Within PBEsol, tin diselenide (SnSe2) (I-42d, #122) (remark: doubtful) is found to have an ε(0) of 15.6. When SnSe2 (P-3m1) is measured, the static permittivity is 10 (along c, infrared reflectivity). Within PBEsol, InB4PSb4 (I-4, #82) (remark: doubtful) is found to have an ε(0) of 16.1.